Computed values

Within LDA, CaGa6 [Pm-3m] is found to have an enthalpy of formation of 0.21 eV/atom.

Within rev-vdW-DF2, Ge$_{2}$SiC [P3m1, no. 156] (at 1 GPa) is found to have a density of states within about 0.2 eV of the Fermi energy of 0.423 states/eV per atom and an avg. Fermi velocity v$_{F}$ of 6.178 10⁵ m/s.

Within PBEsol, a two-dimensional structure of PtAsF (+1.5% uniaxial strain in its plane, at right angles to a shortest lattice vector) (remark: doubtful) is found to have an ionisation energy of 6.06 eV.

AgSbTi$_{2}$O$_{6}$ [R3, no. 146] (-0.75% biaxial strain in the (0001) plane) was studied in PBE, where its atomic volume equals 13.6 Å³/atom.

SrMgF4 [P4/mmm] was studied in PBEsol, where its hole conductivity effective mass (directional harmonic mean) equals 2.071 m_e.

Within LDA, Ru3WO8 [R-3] (+2.4% biaxial strain in the (0001) plane) is found to have a density of states within about 0.4 eV of the Fermi energy of 0.661 states/eV per atom.

Within LAK, ReSTe [P$\bar{6}$m2, no. 187] is found to have a magnetic moment of 0.28 Bohr magnetons per atom.

Ge5Si3 [Cm] (+1% biaxial strain in the (001) plane) was studied in HSE06@PBE, where its calculated minimum direct energy gap equals 0.713 eV.